DFT results

At the B2GP-PLYP-D3(BJ)//ωB97X-D3(BJ) level, the gas-phase ion-pair formation e⁻ + TaO(OH)2 → TaO(OH)⁺ + OH⁻ + e⁻ (remark: not checked against measurements) shows a 0 K thermochemical threshold energy of 11.31 eV.
At the CCSD(T)//ωB97X-D3(BJ) level, e + WO$_{2}$H → O + W(O)H+ + 2e (dissociative ionization, gas phase) (remark: not checked against measurements; some of this molecule's thresholds have a large triples correction) shows a 0 K thermochemical threshold energy of 15.19 eV.
According to ωB97M-V//ωB97X-D3(BJ), e + C$_{6}$F$_{6}$ → F + C$_{6}$F$_{5}$+ + 2e (dissociative ionization, gas phase) (parent molecule: hexafluorobenzene) (remark: a ground state's spin is unsure; spin-contaminated) has a 0 K thermochemical threshold energy of 14.94 eV.
According to PBE0-D3(BJ)//ωB97X-D3(BJ), the gas-phase dissociative electron attachment e⁻ + iPrCpH → C8H11⁻ (SMILES C[C](C)C1=CC=CC1) + H (parent molecule: 1-isopropylcyclopentadiene) (remark: not checked against measurements) has a 0 K thermochemical threshold energy of 2.65 eV.
According to B2GP-PLYP-D3(BJ)//ωB97X-D3(BJ), the loss of F⁻ from CH$_{2}$FBr on gas-phase electron attachment to leave neutral CH$_{2}$Br (remark: not checked against measurements) has a 0 K thermochemical threshold energy of 1.24 eV.
At the ωB97M-V//ωB97X-D3(BJ) level, the gas-phase ion-pair formation e⁻ + Ru(allyl)Br(CO)3 → RuBr(CO)3⁻ + allyl⁺ + e⁻ (remark: not checked against measurements) shows a 0 K thermochemical threshold energy of 7.96 eV.
According to B2GP-PLYP-D3(BJ)//ωB97X-D3(BJ), the gas-phase ion-pair dissociation e⁻ + COF$_{2}$ → CF$_{2}$⁺ + O⁻ + e⁻ (remark: not checked against measurements) has a 0 K thermochemical threshold energy of 16.64 eV.
At the B2GP-PLYP-D3(BJ)//ωB97X-D3(BJ) level, the gas-phase dissociative electron attachment e⁻ + AlMe3(OMe2) → AlMe3⁻ + Me2O (remark: not checked against measurements) shows a 0 K thermochemical threshold energy of 0.96 eV.
According to ωB97M-V//ωB97X-D3(BJ), the gas-phase ion-pair formation e⁻ + iPrNH2 → NHiPr⁺ (rearranged) + H⁻ + e⁻ (parent molecule: isopropylamine) (remark: not checked against measurements) has a 0 K thermochemical threshold energy of 8.24 eV.
At the r2SCAN-D4//ωB97X-D3(BJ) level, the gas-phase dissociative ionization e⁻ + SeO(OH)2 → Se(OH)2⁺ + O + 2 e⁻ (remark: not checked against measurements) shows a 0 K thermochemical threshold energy of 12.90 eV.
According to B2GP-PLYP-D3(BJ)//ωB97X-D3(BJ), the gas-phase dissociative ionization e⁻ + SnMeCl2 → SnCl2 + CH3⁺ + 2 e⁻ (remark: not checked against measurements) has a 0 K thermochemical threshold energy of 10.64 eV.
At the r2SCAN-D4//ωB97X-D3(BJ) level, the loss of O⁻ from HONO on gas-phase electron attachment to leave neutral N(OH) (parent molecule: nitrous acid) (remark: not checked against measurements) shows a 0 K thermochemical threshold energy of 3.92 eV.